First-principles data

compound, case, method, remark, result
gaseous La(iPrCp)⁺, "doublet, rearranged, cation of: (isopropylcyclopentadienyl)lanthanum", ωB97X-D3(BJ), -, shortest La-C distance 2.584 Å
"monolayer MoS2, after adsorbing 2.9 O per nm²", "removal of one surface atom as SO2(g), 1.40 nm² cell", RPBE//r2SCAN+rVV10, "not checked against measurements; an upper bound; this coverage is unstable against its neighbours, or a lower structure was missed", "removal energy (at the easiest site found, with any ligands taken from the surface) -0.02 eV"